[PBE+D3(BJ)] trigonal Pt2SnTe6 [P-3m1], -3% uniaxial strain along [1-100]: mean transverse strain = 1.137 %
[DFT-PBE] ZrNbC2 [R-3m], +0.75% uniaxial strain along [0001]: volume = 12.1 Å³ per atom
[DFT-PBE] tetragonal IrMn [P4/mmm], -1.5% uniaxial strain along [110] (remark: doubtful): net moment = 0.53 μB per atom
[DFT-r2SCAN] cubic trinickel tetrasulfide [Fd-3m]: density of states within about 0.4 eV of the Fermi level = 0.583 states/eV per atom
[DFT-r2SCAN] rhombohedral LaScAl2O6 [R32]: mean electron mass = 2.19 electron masses
[TPSS] cubic NbMo3 [Pm-3m]: volume = 16.5 Å³ per atom
[DFT-r2SCAN] rhombohedral Mn2Ir4HgGe [R-3m], +1.5% biaxial strain in the (0001) plane: density of states within about 0.2 eV of the Fermi level = 0.503 states/eV per atom, spin polarisation near the Fermi level = 69.24 %, largest spin moment on one atom = 3.781 μB, energy relative to the unstrained cell = 8.041 meV/atom, mean in-plane stress, positive in tension = 5.700 GPa
[PET-MAD-S 1.6 (machine-learned potential)] rhombohedral CaZnSeTe [R3m], at 6 GPa: volume = 22.8 Å³ per atom
[PET-OMat-S (machine-learned potential)] Pt2Ni3Cu5 [C2/m]: volume = 12.3 Å³ per atom
[DFT-r2SCAN] orthorhombic Sn3SiGe2 [Imm2], -1% biaxial strain in the (001) plane: volume = 27.9 Å³ per atom
[DFT (LDA)] Ruddlesden–Popper Li2SrTa2O7 [I4/mmm] (remark: without LO-TO splitting): top optical phonon = 814 cm⁻¹
[PET-MAD-S 1.6 (machine-learned potential)] rhombohedral Cd2AlIn3O8 [R-3m]: volume = 12.9 Å³ per atom
[DFT (LDA)] hexagonal TaVC2 [P-6m2], +1% uniaxial strain along [0001]: density of states within about 0.2 eV of the Fermi level = 0.464 states/eV per atom, energy relative to the unstrained cell = 1.150 meV/atom, uniaxial stress, positive in tension = 3.466 GPa
[DFT (LDA)] monoclinic BiTaTe4 [P2/m]: density of states within about 0.2 eV of the Fermi level = 0.308 states/eV per atom
[DFT-PBE] orthorhombic Hf4ZrC2N3 [Imm2], +1.5% biaxial strain in the (001) plane: longest distance from N to its first shell of neighbours = 2.339 Å, strain normal to the (001) plane = -0.800 %
[DFT-PBEsol] orthorhombic FeCoPtMn [Pmmm] (remark: not the ground state): density of states within about 0.2 eV of the Fermi level = 1.525 states/eV per atom, mean Fermi velocity = 2.569 10⁵ m/s, spin polarisation near the Fermi level = 44.21 %, largest spin moment on one atom = 1.946 μB